Simulation summary

Task: estimate the DFT-r2SCAN result for a Hf dopant on a La site adjacent to a Hf dopant on a La site in hexagonal La2O3 in P-3m1, no. 164 (O site (4 × La, 2.37–2.45 Å), q = +2) (remark: such values missed their lab check, which had only other elements).
Answer: initial-state La 3d core-level binding-energy shift relative to the perfect crystal (single atom 5.6 Å from the defect center, lower value of the 2 inequivalent sites at that distance) 0.15 eV and initial-state La 3d core-level shift (CLS, binding-energy scale) from pristine bulk for one atom in the shell 5.6 Å from the defect center, higher in value of the shell's 2 site classes 0.23 eV